compound	symmetry	case	functional	remark	computed maximum gap around the Fermi energy [eV]	total magnetic moment per cell [μB]	max. atomic spin moment m<sub>s</sub> [μB]
V<sub>2</sub>CaO<sub>5</sub>	#11	sodium-for-calcium substitution, 1 in every 4 substituted	HSE06	doubtful	2.369	0.000	0.999